First-principles data

Q: What does PBEsol+SOC give for AgCuAl (P3m1) (at 9 GPa)?
A: The density of states within about 0.2 eV of the Fermi level is 0.287 states/eV per atom and the mean Fermi velocity is 9.166 10⁵ m/s.

Q: What does WC give for tetragonal CoPt3AgCd3 (P4mm) (keeping the CoAu3AgCd3 lattice)?
A: The density of states within about 0.2 eV of the Fermi level is 0.828 states/eV per atom, the spin polarisation near the Fermi level is -60.97 % and the largest spin moment on one atom is 1.740 μB.